Computed values

[r2SCAN] cubic Ta₂Ca₂O₇ [Fd-3m], Na_Ca center, 1-in-8 replacement: lattice constant a = 10.43 Å, mean distance from the doped site to its 2 nearest neighbours = 2.354 Å, change in volume per atom = 0.026 %
[r2SCAN+rVV10] thortveitite-type Sc2Ge2O7 [C2/m], Ni substituting for Ge, 1 in 8 (remark: doubtful): calculated widest gap near the Fermi level = 2.353 eV